Simulation summary

BaCuSb [No. 194] by r2SCAN+rVV10 => Ba root mean square displacement (1D RMSD) at 0 K 0.040 Å, Cu root mean square displacement (1D RMSD) at 0 K 0.050 Å, Sb root mean square displacement (1D RMSD) at 0 K 0.038 Å
MnCu4Sn [F-43m] by r²SCAN => Mn root mean square displacement (1D RMSD) at 0 K 0.050 Å, Cu root mean square displacement (1D RMSD) at 0 K 0.045 Å, Sn root mean square displacement (1D RMSD) at 0 K 0.038 Å
ZnMnO2 [No. 122] by r2SCAN+U => Zn root mean square displacement (1D RMSD) at 0 K 0.044 Å, Mn root mean square displacement (1D RMSD) at 0 K 0.047 Å, O root mean square displacement (1D RMSD) at 0 K 0.056 Å
α-rubidium telluride [No. 62] by r2SCAN+rVV10 => Rb root mean square displacement (1D RMSD) at 0 K 0.060 Å, Te root mean square displacement (1D RMSD) at 0 K 0.051 Å
CaBi4Si3O13 [P63] by r²SCAN => Ca root mean square displacement (1D RMSD) at 0 K 0.052 Å, Bi root mean square displacement (1D RMSD) at 0 K 0.032 Å, Si root mean square displacement (1D RMSD) at 0 K 0.042 Å, O root mean square displacement (1D RMSD) at 0 K 0.063 Å
Na3ScBr6 [No. 163] by r2SCAN+rVV10 => Na root mean square displacement (1D RMSD) at 0 K 0.077 Å, Sc root mean square displacement (1D RMSD) at 0 K 0.052 Å, Br root mean square displacement (1D RMSD) at 0 K 0.056 Å
Zn2SiS4 [No. 121] by r²SCAN => Zn root mean square displacement (1D RMSD) at 0 K 0.048 Å, Si root mean square displacement (1D RMSD) at 0 K 0.048 Å, S root mean square displacement (1D RMSD) at 0 K 0.052 Å
Mn4GeSe8 [No. 216] by r²SCAN => Mn root mean square displacement (1D RMSD) at 0 K 0.048 Å, Ge root mean square displacement (1D RMSD) at 0 K 0.043 Å, Se root mean square displacement (1D RMSD) at 0 K 0.047 Å
AgZnAsO4 [No. 82] by r²SCAN => Ag root mean square displacement (1D RMSD) at 0 K 0.056 Å, Zn root mean square displacement (1D RMSD) at 0 K 0.050 Å, As root mean square displacement (1D RMSD) at 0 K 0.040 Å, O root mean square displacement (1D RMSD) at 0 K 0.065 Å
Li4SrN2 [No. 141] by r²SCAN => Li root mean square displacement (1D RMSD) at 0 K 0.084 Å, Sr root mean square displacement (1D RMSD) at 0 K 0.042 Å, N root mean square displacement (1D RMSD) at 0 K 0.063 Å
CH5FO4PSc [No. 19] by r2SCAN+rVV10 => Sc root mean square displacement (1D RMSD) at 0 K 0.043 Å, H root mean square displacement (1D RMSD) at 0 K 0.153 Å, C root mean square displacement (1D RMSD) at 0 K 0.076 Å, P root mean square displacement (1D RMSD) at 0 K 0.046 Å, O root mean square displacement (1D RMSD) at 0 K 0.069 Å, F root mean square displacement (1D RMSD) at 0 K 0.066 Å
U2(C2O4)F6·2H2O [No. 15] by r2SCAN+U => U root mean square displacement (1D RMSD) at 0 K 0.028 Å, H root mean square displacement (1D RMSD) at 0 K 0.144 Å, C root mean square displacement (1D RMSD) at 0 K 0.055 Å, O root mean square displacement (1D RMSD) at 0 K 0.066 Å, F root mean square displacement (1D RMSD) at 0 K 0.064 Å